HSE06 gives a (10-10) slab of trigonal Ni6Cu3Sn2Sb in P-3m1 (film 7.2 angstroms in thickness) a workfunction of 4.63 eV.
optB88-vdW gives the (010) surface of V5Ge in Cmmm (12.2 Å film) a workfunction of 4.95 eV.
r²SCAN+SOC predicts that a (10-10) slab of hexagonal SrPd2Ga in P6_3/mmc (film 11.3 angstroms in thickness) has a workfunction of 3.30 eV.
r2SCAN predicts that a (001) slab of tetragonal ZrTiGe in I4/mmm (film 7.4 angstroms in thickness) has a workfunction of 3.18 eV.
PBEsol gives a (11-20) slab of trigonal TaNbCN in P3m1 (film 7.4 angstroms in thickness) a workfunction of 4.26 eV.
r²SCAN+SOC gives the (001) surface of TaW5Mo6 in Immm (13.4 Å film) a workfunction of 4.69 eV.
optB88-vdW gives a (11-20) slab of trigonal YScAu2Ga2 in P-3m1 (film 8.8 angstroms in thickness) a workfunction of 4.52 eV.
PBEsol gives the (110) surface of ZrNbMn2 in Fm-3m (4.4 Å film) a workfunction of 3.93 eV.
HSE06 predicts that a (10-10) slab of rhombohedral Sc4Au3Sn in R-3m (film 4.2 angstroms in thickness) has a workfunction of 3.55 eV.
HSE06 gives a (010) slab of orthorhombic W2NiB2 in Immm (film 6.8 angstroms in thickness) (remark: doubtful) a workfunction of 5.05 eV.
r2SCAN predicts that the (001) surface of Au2Cu in I4/mmm (16.5 Å film) has a workfunction of 4.93 eV.
r2SCAN gives a (100) slab of tetragonal LaRhAsF in P4/nmm (film 12.0 angstroms in thickness) a workfunction of 3.53 eV.
r²SCAN+rVV10 gives a (100) slab of tetragonal Sc2MnGe2 in P4/mbm (film 13.0 angstroms in thickness) (remark: not the ground state) a workfunction of 3.40 eV.
PBEsol gives a (110) slab of tetragonal Zr4AuIn3 in P4/mmm (film 6.6 angstroms in thickness) a workfunction of 3.89 eV.
r2SCAN gives the (101) surface of La5Ag4Sn in P4/mmm (14.6 Å film) a workfunction of 3.25 eV.
LDA gives a (010) slab of monoclinic Hf2NiP in P2_1/m (film 7.1 angstroms in thickness) a workfunction of 3.64 eV.
vdW-DF-cx predicts that a (100) slab of tetragonal MoIr2Co in I4/mmm (film 7.6 angstroms in thickness) (remark: doubtful) has a workfunction of 4.72 eV.
r2SCAN predicts that a thin (001)-oriented layer of Pd8Al (thickness of about 8 Å, with substitution of the outermost Al by In) has a workfunction of 4.98 eV.
WC predicts that a (010) slab of monoclinic Ti3VC2N2 in Cm (film 7.4 angstroms in thickness) has a workfunction of 3.32 eV.
PBEsol gives a (0001) slab of rhombohedral Zn4Al in R-3m (film 10.9 angstroms in thickness) a workfunction of 4.36 eV.
HSE06 predicts that the (001) surface of VMo2 in C2/m (4.4 Å film) has a workfunction of 4.56 eV.
r²SCAN+rVV10 gives a (10-11) slab of rhombohedral W7Co6 in R-3m (film 8.1 angstroms in thickness) a workfunction of 4.72 eV.
r²SCAN+SOC gives the (11-20) surface of Ta4SnC2As in P-6m2 (8.1 Å film) a workfunction of 4.24 eV.
r2SCAN predicts that the (11-20) surface of CoPt2Ni in R-3m (4.0 Å film) has a workfunction of 4.64 eV.